{"formula": "chlorine diffusion along the Σ5 (310)[001] symmetric tilt grain boundary in fcc copper", "xc": "DFT-PBEsol", "remark": "the same calculation in r2SCAN missed its lab check", "ΔE_seg (reference: most stable solute site in bulk Cu, negative = segregation favored) [eV]": -1.10}